Simulation summary

We ran r2SCAN on HSE06 geometries on the titanium–hydrogen complex (Ti_Si–H_i) in beta-silicon nitride (charge -2, spin 1/2, about Cs symmetry, nucleus: N with 2 Si at 1.67 Å and 1 Ti at 1.93 Å, 1.93 Å from the atom with the most spin) and found that its quadrupole coupling eQVzz/h of ¹⁴N is 1.49 MHz and its net spin on the atom (in its Voronoi cell) is -0.003 electrons.